First-principles data

## monoclinic C2H6N4NaO4P (space group C2/c, #15), holes in the valence band
r²SCAN with spin–orbit coupling results
remark: The holes are so heavy that they may hop rather than move in bands, which the calculation assumes
Seebeck coefficient at 300 K and a carrier concentration of 1e+18 cm⁻³: 732 μV/K
Seebeck coefficient at 300 K and a carrier concentration of 1e+19 cm⁻³: 534 μV/K
Seebeck coefficient at 300 K and a carrier concentration of 1e+20 cm⁻³: 335 μV/K
Seebeck coefficient at 300 K and a carrier concentration of 1e+21 cm⁻³: 132 μV/K

## tetragonal Ba4ZrTi3O12 (space group I4mm, #107), conduction-band electrons
r²SCAN with spin–orbit coupling results
Seebeck coefficient at 300 K and a carrier concentration of 1e+18 cm⁻³: -520 μV/K
Seebeck coefficient at 300 K and a carrier concentration of 1e+19 cm⁻³: -324 μV/K
Seebeck coefficient at 300 K and a carrier concentration of 1e+20 cm⁻³: -148 μV/K
Seebeck coefficient at 300 K and a carrier concentration of 1e+21 cm⁻³: -50 μV/K

## rhombohedral BiSc3(BO3)4 (space group R32, #155), conduction-band electrons
HSE06 with spin–orbit coupling results
Seebeck coefficient at 300 K and a carrier concentration of 1e+18 cm⁻³: -669 μV/K
Seebeck coefficient at 300 K and a carrier concentration of 1e+19 cm⁻³: -472 μV/K
Seebeck coefficient at 300 K and a carrier concentration of 1e+20 cm⁻³: -280 μV/K
Seebeck coefficient at 300 K and a carrier concentration of 1e+21 cm⁻³: -118 μV/K

## CsCl-type RbBr (space group Pm-3m), holes
HSE06 with spin–orbit coupling results
Seebeck coefficient at 300 K and a carrier concentration of 1e+18 cm⁻³: 738 μV/K
Seebeck coefficient at 300 K and a carrier concentration of 1e+19 cm⁻³: 540 μV/K
Seebeck coefficient at 300 K and a carrier concentration of 1e+20 cm⁻³: 345 μV/K
Seebeck coefficient at 300 K and a carrier concentration of 1e+21 cm⁻³: 172 μV/K

## α-calcium zinc phosphate, conduction-band electrons
r²SCAN with spin–orbit coupling results
Seebeck coefficient at 300 K and a carrier concentration of 1e+18 cm⁻³: -411 μV/K
Seebeck coefficient at 300 K and a carrier concentration of 1e+19 cm⁻³: -219 μV/K
Seebeck coefficient at 300 K and a carrier concentration of 1e+20 cm⁻³: -72 μV/K

## monoclinic TbCl2F (space group C2/c, #15), holes in the valence band
DFT-HSE06 results
Seebeck coefficient at 300 K and a carrier concentration of 1e+18 cm⁻³: 682 μV/K
Seebeck coefficient at 300 K and a carrier concentration of 1e+19 cm⁻³: 484 μV/K
Seebeck coefficient at 300 K and a carrier concentration of 1e+20 cm⁻³: 289 μV/K
Seebeck coefficient at 300 K and a carrier concentration of 1e+21 cm⁻³: 119 μV/K

## orthorhombic Cs3OCl (space group Pnma, #62), conduction-band electrons
HSE06 with spin–orbit coupling results
Seebeck coefficient at 300 K and a carrier concentration of 1e+18 cm⁻³: -368 μV/K
Seebeck coefficient at 300 K and a carrier concentration of 1e+19 cm⁻³: -180 μV/K
Seebeck coefficient at 300 K and a carrier concentration of 1e+20 cm⁻³: -57 μV/K

## Bi3Te2S (space group P-3m1), holes
HSE06 with spin–orbit coupling results
Seebeck coefficient at 300 K and a carrier concentration of 1e+18 cm⁻³: 79 μV/K
Seebeck coefficient at 300 K and a carrier concentration of 1e+19 cm⁻³: 102 μV/K
Seebeck coefficient at 300 K and a carrier concentration of 1e+20 cm⁻³: 107 μV/K
Seebeck coefficient at 300 K and a carrier concentration of 1e+21 cm⁻³: 4 μV/K

## monoclinic C12H8FeN10 (space group C2/m, #12), conduction-band electrons
HSE06 with spin–orbit coupling results
remark: The electrons are so heavy that they may hop rather than move in bands, which the calculation assumes
Seebeck coefficient at 300 K and a carrier concentration of 1e+18 cm⁻³: -702 μV/K
Seebeck coefficient at 300 K and a carrier concentration of 1e+19 cm⁻³: -504 μV/K
Seebeck coefficient at 300 K and a carrier concentration of 1e+20 cm⁻³: -306 μV/K
Seebeck coefficient at 300 K and a carrier concentration of 1e+21 cm⁻³: -114 μV/K

## rhombohedral Cs2LiScCl6 (space group R-3m, #166), conduction-band electrons
HSE06 with spin–orbit coupling results
remark: The electrons are so heavy that they may hop rather than move in bands, which the calculation assumes
Seebeck coefficient at 300 K and a carrier concentration of 1e+18 cm⁻³: -736 μV/K
Seebeck coefficient at 300 K and a carrier concentration of 1e+19 cm⁻³: -538 μV/K
Seebeck coefficient at 300 K and a carrier concentration of 1e+20 cm⁻³: -342 μV/K
Seebeck coefficient at 300 K and a carrier concentration of 1e+21 cm⁻³: -157 μV/K

## cubic LiGaRh4O8 (space group F-43m, #216), holes in the valence band
r²SCAN with spin–orbit coupling results
remark: The undoped crystal's own electrons and holes change the coefficient by 10 μV/K or more up to 10¹⁹ per cm³ at 900 K, and the second set's often at heavier doping and lower temperature too. Those values, of which some even have their sign reversed, hang on the gap, and on giving electrons and holes the same relaxation time. r2SCAN usually makes a gap too narrow. HSE06 gives these bands a gap of 2.67 eV; The holes are so heavy that they may hop rather than move in bands, which the calculation assumes
Seebeck coefficient at 300 K and a carrier concentration of 1e+18 cm⁻³: 770 μV/K
Seebeck coefficient at 300 K and a carrier concentration of 1e+19 cm⁻³: 571 μV/K
Seebeck coefficient at 300 K and a carrier concentration of 1e+20 cm⁻³: 375 μV/K
Seebeck coefficient at 300 K and a carrier concentration of 1e+21 cm⁻³: 195 μV/K

## rhombohedral samarium oxyfluoride, holes in the valence band
r²SCAN with spin–orbit coupling results
Seebeck coefficient at 300 K and a carrier concentration of 1e+18 cm⁻³: 715 μV/K
Seebeck coefficient at 300 K and a carrier concentration of 1e+19 cm⁻³: 517 μV/K
Seebeck coefficient at 300 K and a carrier concentration of 1e+20 cm⁻³: 319 μV/K
Seebeck coefficient at 300 K and a carrier concentration of 1e+21 cm⁻³: 124 μV/K

## GaSnSbO6 (space group P-31c), holes
r²SCAN with spin–orbit coupling results
remark: The holes are so heavy that they may hop rather than move in bands, which the calculation assumes
Seebeck coefficient at 300 K and a carrier concentration of 1e+18 cm⁻³: 874 μV/K
Seebeck coefficient at 300 K and a carrier concentration of 1e+19 cm⁻³: 676 μV/K
Seebeck coefficient at 300 K and a carrier concentration of 1e+20 cm⁻³: 478 μV/K
Seebeck coefficient at 300 K and a carrier concentration of 1e+21 cm⁻³: 284 μV/K

## monoclinic K3MoO3(PO4) (space group C2/m, #12), conduction-band electrons
r²SCAN with spin–orbit coupling results
remark: The electrons are so heavy that they may hop rather than move in bands, which the calculation assumes
Seebeck coefficient at 300 K and a carrier concentration of 1e+18 cm⁻³: -710 μV/K
Seebeck coefficient at 300 K and a carrier concentration of 1e+19 cm⁻³: -512 μV/K
Seebeck coefficient at 300 K and a carrier concentration of 1e+20 cm⁻³: -313 μV/K
Seebeck coefficient at 300 K and a carrier concentration of 1e+21 cm⁻³: -114 μV/K

## rhombohedral GaAl3O6 (space group R-3, #148), holes in the valence band
HSE06 with spin–orbit coupling results
Seebeck coefficient at 300 K and a carrier concentration of 1e+18 cm⁻³: 763 μV/K
Seebeck coefficient at 300 K and a carrier concentration of 1e+19 cm⁻³: 565 μV/K
Seebeck coefficient at 300 K and a carrier concentration of 1e+20 cm⁻³: 368 μV/K
Seebeck coefficient at 300 K and a carrier concentration of 1e+21 cm⁻³: 183 μV/K

## wolframite-type zinc molybdate, holes in the valence band
r²SCAN with spin–orbit coupling results
Seebeck coefficient at 300 K and a carrier concentration of 1e+18 cm⁻³: 748 μV/K
Seebeck coefficient at 300 K and a carrier concentration of 1e+19 cm⁻³: 550 μV/K
Seebeck coefficient at 300 K and a carrier concentration of 1e+20 cm⁻³: 354 μV/K
Seebeck coefficient at 300 K and a carrier concentration of 1e+21 cm⁻³: 166 μV/K

## InAl2As3 (space group Cc), electrons
HSE06 with spin–orbit coupling results
Seebeck coefficient at 300 K and a carrier concentration of 1e+18 cm⁻³: -374 μV/K
Seebeck coefficient at 300 K and a carrier concentration of 1e+19 cm⁻³: -220 μV/K
Seebeck coefficient at 300 K and a carrier concentration of 1e+20 cm⁻³: -102 μV/K
Seebeck coefficient at 300 K and a carrier concentration of 1e+21 cm⁻³: -43 μV/K

## rhombohedral potassium lutetium sulfide (KLuS2) (space group R-3m, #166), holes in the valence band
r²SCAN with spin–orbit coupling results
Seebeck coefficient at 300 K and a carrier concentration of 1e+18 cm⁻³: 501 μV/K
Seebeck coefficient at 300 K and a carrier concentration of 1e+19 cm⁻³: 309 μV/K
Seebeck coefficient at 300 K and a carrier concentration of 1e+20 cm⁻³: 156 μV/K
Seebeck coefficient at 300 K and a carrier concentration of 1e+21 cm⁻³: 46 μV/K

## monoclinic OsPS (space group P2_1/c, #14), holes in the valence band
HSE06 with spin–orbit coupling results
Seebeck coefficient at 300 K and a carrier concentration of 1e+18 cm⁻³: 640 μV/K
Seebeck coefficient at 300 K and a carrier concentration of 1e+19 cm⁻³: 445 μV/K
Seebeck coefficient at 300 K and a carrier concentration of 1e+20 cm⁻³: 269 μV/K
Seebeck coefficient at 300 K and a carrier concentration of 1e+21 cm⁻³: 121 μV/K

## orthorhombic K2AgBi (space group Cmcm, #63), conduction-band electrons
HSE06 with spin–orbit coupling results
Seebeck coefficient at 300 K and a carrier concentration of 1e+18 cm⁻³: -280 μV/K
Seebeck coefficient at 300 K and a carrier concentration of 1e+19 cm⁻³: -111 μV/K
Seebeck coefficient at 300 K and a carrier concentration of 1e+20 cm⁻³: -50 μV/K

## orthorhombic Ba2MgP2 (space group Cmc2_1, #36), conduction-band electrons
HSE06 with spin–orbit coupling results
Seebeck coefficient at 300 K and a carrier concentration of 1e+18 cm⁻³: -412 μV/K
Seebeck coefficient at 300 K and a carrier concentration of 1e+19 cm⁻³: -221 μV/K
Seebeck coefficient at 300 K and a carrier concentration of 1e+20 cm⁻³: -74 μV/K
Seebeck coefficient at 300 K and a carrier concentration of 1e+21 cm⁻³: -34 μV/K

## monoclinic LaCO (space group C2/m, #12), holes in the valence band
HSE06 with spin–orbit coupling results
Seebeck coefficient at 300 K and a carrier concentration of 1e+18 cm⁻³: 650 μV/K
Seebeck coefficient at 300 K and a carrier concentration of 1e+19 cm⁻³: 452 μV/K
Seebeck coefficient at 300 K and a carrier concentration of 1e+20 cm⁻³: 257 μV/K
Seebeck coefficient at 300 K and a carrier concentration of 1e+21 cm⁻³: 90 μV/K

## tetragonal bismuth copper oxyselenide (BiCuOSe) (space group P4/nmm, #129), holes in the valence band
r²SCAN with spin–orbit coupling results
remark: The undoped crystal's own electrons and holes change the coefficient by 10 μV/K or more up to 10¹⁸ per cm³ at 300 K, up to 10²⁰ at 600 K and up to 10²⁰ at 900 K, and the second set's often at heavier doping and lower temperature too. Those values, of which some even have their sign reversed, hang on the gap, and on giving electrons and holes the same relaxation time. r2SCAN usually makes a gap too narrow. HSE06 gives these bands a gap of 0.72 eV
Seebeck coefficient at 300 K and a carrier concentration of 1e+18 cm⁻³: 428 μV/K
Seebeck coefficient at 300 K and a carrier concentration of 1e+19 cm⁻³: 461 μV/K
Seebeck coefficient at 300 K and a carrier concentration of 1e+20 cm⁻³: 273 μV/K
Seebeck coefficient at 300 K and a carrier concentration of 1e+21 cm⁻³: 110 μV/K

## ZnBeS2 (space group I-42d), holes
r²SCAN with spin–orbit coupling results
Seebeck coefficient at 300 K and a carrier concentration of 1e+18 cm⁻³: 567 μV/K
Seebeck coefficient at 300 K and a carrier concentration of 1e+19 cm⁻³: 372 μV/K
Seebeck coefficient at 300 K and a carrier concentration of 1e+20 cm⁻³: 198 μV/K
Seebeck coefficient at 300 K and a carrier concentration of 1e+21 cm⁻³: 71 μV/K